| Compound | Space group | System | Functional | Surface energy per unit area [J m-2] |
|---|---|---|---|---|
| ordered Pt2Ge0.5Si0.5(100) | C2/m | 6.6 Å thick layer | PET-OMAD-S (machine-learned potential) | 1.4 |